First-principles data

DD-PBE0 on HSE06 geometries gives Au on Si's site next to N on Si's site in diamond cubic Si [Fd-3m] (charge 0, spin 1, about C3v symmetry, nucleus: Si with 3 Si at 2.34 Å and 1 Au at 2.41 Å, 2.41 Å from the atom with the most spin, mean of 3 alike) (remark: the ground state is unsure) a net spin within the atom's Voronoi cell of 0.242 electrons.
LC-ωPBE-D3(BJ)/SMD//B3LYP-D4 predicts that the aqueous cleavage of the Si-P bond of SiH2(OH)-PH2 (a cluster model of phosphorus-doped silicon) by HF (3 further explicit waters, etchant at 1 mol/L, associative path) (remark: this method missed its lab check; the change with temperature is unreliable) has a log10 of the pseudo-first-order Eyring rate constant per bond in s⁻¹ at 80 °C and 1 mol/L etchant of 3.4.
r2SCAN with semicore states predicts that an In atom (bonded to 5 O at 2.05 to 2.23 Å) in a-In–Ga–Zn–O with cation ratio In:Ga:Zn = 2:1:1 (defect-free, quenched sample 1) (remark: such values missed their lab check, which had only other elements; a learned potential made the glass) has a C_Q(¹¹⁵In) of -270 MHz.
transition-state theory on optB88-vdW//r2SCAN+rVV10 gives MoCl5 adsorbed on a full inhibitor layer of bis(dimethylamino)dimethylsilane (bound by SiMe2(NMe2)2 + H* → SiC4H12N* + C2H7N; 0.7 per nm²) on SiOCH model surface of methylated a-SiO2 (2.8 Si-CH3/nm², 1.4 OH/nm²) (1.45 nm² cell) (remark: not checked against measurements; one patch of a glass that a learned potential made; the adsorbed precursor is ionized, so this holds only at about one per cell; the slab may have a lower form; with estimated vibrations) an activation energy of non-dissociative desorption at 400 °C (Arrhenius) of 0.89 eV, a 250 °C rate constant for desorption as the intact molecule, as log10(k/s⁻¹) of 8.0, a 400 °C rate constant for desorption as the intact molecule, as log10(k/s⁻¹) of 9.9 and a 550 °C rate constant for desorption as the intact molecule, as log10(k/s⁻¹) of 11.1.
PBEsol ΔSCF on r2SCAN+rVV10 geometries predicts that a surface Ni atom (bonded to 5 Si, and to Al of the adsorbate; 0.1 Å below the adsorbate-free surface's top heavy atom) beside reacted AlMe3 (split into C2H6Al (on Ni and Si) and CH3 (on Si)) on clean (010) face of orthorhombic NiSi (Pnma, shortest axis b) (coverage 0.89 per nm²) (remark: its lab check passed, but had no case like this; the thin slab distorts; the surface is metastable, as it has a lower form; other products may be lower) has a Ni 2p3/2 relative binding energy (substrate line set to zero) of -0.57 eV.
r2SCAN meta-GGA gives interstitial O in amorphous InGaZnO4 (cooled at 270 K/ps) (at a site where it rests at charge 0 as a peroxide ion, with O bonded to Zn at 2.00 Å, In at 2.07 Å, Ga at 2.30 Å, and O bonded to Ga at 1.95 Å, In at 2.31 Å, In at 2.56 Å, Fermi level at the conduction band minimum, against ½O2) (remark: a learned potential made the glass; not checked against measurements, and a related check on crystals missed; one site in one model) an E^f (q = 0) of 0.98 eV.
PBE0-D3(BJ) predicts that gaseous GeMeF3 has a coordination bond length Ge-C, central atom to ligand of 1.904 Å, a coordination bond length Ge-F, central atom to ligand of 1.709 Å, an intrinsic atomic orbital (IAO) charge of the central Ge atom of 1.80 e and a QTAIM charge on the central Ge of 2.38 e.
ωB97X-D3(BJ) gives gaseous InCl2(NH2)⁺ (doublet, cation of: amidodichloroindium) a ZPE correction of 0.706 eV, a lowest harmonic vibrational frequency of 87 cm^-1 and a max. harmonic vib. freq. of 3538 cm^-1.